Al-site Cu in the Σ5 (310)/[001] symmetric tilt GB of NiAl with the CsCl structure, 1.29 solute atoms per nm²; DFT (r2SCAN) (remark: not checked against measurements); segregation energy relative to the equivalent site in bulk NiAl (negative if bound), most stable site: -0.52 eV